Simulation summary

When the (0 0 1) facet of InMgCa₃ (space group Cmcm, #63) (slab thickness = 8.2 Å) is calculated with DFT (r2SCAN), the surface energy is 0.63 J/m².
When the (1 0 0) facet of BiPbFr (space group Imm2, #44) (slab thickness = 10.3 Å) is calculated with DFT (r2SCAN), the surface energy is 0.16 J/m².
When the (1 0 1) facet of Sn₄Fe (space group P4/mcc, #124) (slab thickness = 4.2 Å) is calculated with DFT (PBEsol), the surface energy is 0.66 J/m².
We ran DFT (r2SCAN) on the (0 1 0) facet of Ni₂WTiSi₂ (space group P2₁/m, #11) (slab thickness = 3.6 Å) and found that its surface energy is 2.48 J/m².
When the (010) surface of TiTa2Se4 (space group C2/m) (8.5 Å film) is calculated with hybrid DFT (HSE06) (remark: doubtful: it includes the strain energy of another functional's geometry), the surface energy is 1.02 J/m².
We ran SCAN+rVV10 on the (1 1 0) facet of GaMn₂Ge (space group I4mm, #107) (slab thickness = 7.7 Å) (remark: doubtful: it includes the strain energy of another functional's geometry) and found that its surface energy is 1.31 J/m².
We ran DFT (PBEsol) on the (1 0 0) facet of GaCsBr₄ (space group Pnma, #62) (slab thickness = 18.2 Å) and found that its surface energy is 0.07 J/m².
We ran DFT (LDA) on the (1 0 0) facet of Tl₂BeSiTe₄ (space group I4̄2m, #121) (slab thickness = 12.5 Å) (remark: doubtful: it includes the strain energy of another functional's geometry) and found that its surface energy is 0.32 J/m².
When the (112̄0) facet of Ni₂BaSi (space group R3̄m, #166) (slab thickness = 12.0 Å) is calculated with r2SCAN+rVV10, the surface energy is 1.22 J/m².
When the (1 1 0) facet of TaNaN₂ (space group I4̄2d, #122) (slab thickness = 11.3 Å) is calculated with hybrid DFT (HSE06), the surface energy is 1.95 J/m².
We ran DFT (r2SCAN) on the (0001) facet of Zn₃Mo (space group P6₃/mmc, #194) (slab thickness = 4.4 Å) and found that its surface energy is 1.65 J/m².
When the (11-20) surface of V2GaC (space group P63/mmc) (5.8 Å film) is calculated with DFT (PBEsol), the surface energy is 2.96 J/m².
We ran r2SCAN+rVV10 on the (1 0 1) facet of scheelite-type VYO₄ (slab thickness = 4.6 Å) and found that its surface energy is 0.99 J/m².
We ran DFT (r2SCAN) on the (1 1 0) facet of Ni₃FeP₂ (space group C2/c, #15) (slab thickness = 13.5 Å) and found that its surface energy is 1.47 J/m².
When the (0 1 0) facet of IrB (space group Pnma, #62) (slab thickness = 7.6 Å) is calculated with DFT (r2SCAN) (remark: doubtful: it includes the strain energy of another functional's geometry), the surface energy is 2.20 J/m².
When the (1 1 0) facet of cubic InP (space group F4̄3m, #216) (slab thickness = 10.4 Å) is calculated with HSE12s (remark: doubtful: it includes the strain energy of another functional's geometry), the surface energy is 0.71 J/m². When the (110) surface of InP (F-43m) is measured, the surface energy is 0.86 J/m² (single crystal, (110) face, indentation bend fracture).
We ran r2SCAN+D3(BJ) on the (001) surface of Cu3Nb2O8 (space group P-1) (5.8 Å film) (remark: not the ground state; doubtful: it includes the strain energy of another functional's geometry) and found that its surface energy is 1.02 J/m².
When the (1 0 1) facet of Mg₄Ca₃ (space group I4/mmm, #139) (slab thickness = 11.1 Å) is calculated with PET-MAD-S 1.6 (machine-learned potential), the surface energy is 0.70 J/m².
We ran HISS on the (0 1 0) facet of Hg₃Cd₂S₃Se₂ (space group Imm2, #44) (slab thickness = 8.5 Å) (remark: doubtful: it includes the strain energy of another functional's geometry) and found that its surface energy is 0.27 J/m².
When the (110) surface of TaMo3 (space group Fm-3m) (13.4 Å film) is calculated with SCAN+rVV10 (remark: doubtful: it includes the strain energy of another functional's geometry), the surface energy is 3.25 J/m².
We ran HISS on the (1 1 0) facet of Heusler AlPd₂Ti (slab thickness = 6.6 Å) (remark: doubtful: it includes the strain energy of another functional's geometry) and found that its surface energy is 1.58 J/m².
We ran ADP (force field) on the (1 0 1) facet of Cu₅Ta (space group P4/mmm, #123) (slab thickness = 5.2 Å) and found that its surface energy is 1.79 J/m².
When the (0 1 0) facet of AcBr₂I (space group Cmcm, #63) (slab thickness = 12.2 Å) is calculated with DFT (PBEsol), the surface energy is 0.09 J/m².
When the (1 0 0) facet of AlZn₃Ca (space group I4mm, #107) (slab thickness = 4.2 Å) is calculated with r2SCAN+D3(BJ), the surface energy is 1.16 J/m².
When the (1 1 0) facet of CuHfSc (space group I4mm, #107) (slab thickness = 8.9 Å) is calculated with BLYP (remark: doubtful: it includes the strain energy of another functional's geometry), the surface energy is 1.21 J/m².
When the (1 0 0) facet of Ga₃ZnCa (space group I4̄m2, #119) (slab thickness = 4.2 Å) is calculated with DFT (LDA) (remark: doubtful: it includes the strain energy of another functional's geometry), the surface energy is 1.03 J/m².
We ran r2SCAN+SOC on the (1 0 0) facet of Ti₂Se (space group C2/m, #12) (slab thickness = 6.9 Å) (remark: doubtful: it includes the strain energy of another functional's geometry) and found that its surface energy is 1.03 J/m².
When the (010) surface of Sc3NO3 (space group P21/m) (6.3 Å film) is calculated with hybrid DFT (HSE06), the surface energy is 1.92 J/m².
When the (0 0 1) facet of MnMo₂V₆ (space group C2/m, #12) (slab thickness = 18.9 Å) is calculated with hybrid DFT (HSE06) (remark: doubtful: it includes the strain energy of another functional's geometry), the surface energy is 3.20 J/m².
When the (1 0 0) facet of Sn₂Al₂Ba₃ (space group Immm, #71) (slab thickness = 11.4 Å) is calculated with BEEF-vdW (remark: doubtful: it includes the strain energy of another functional's geometry), the surface energy is 0.72 J/m².
When the (112̄0) facet of Zn₃CdMgTe₅ (space group R3m, #160) (slab thickness = 6.6 Å) is calculated with DFT (r2SCAN), the surface energy is 0.32 J/m².
We ran hybrid DFT (HSE06) on the (112̄0) facet of ordered Mg₀.₅Hg₀.₅S (space group R3̄m, #166) (slab thickness = 3.9 Å) and found that its surface energy is 0.12 J/m².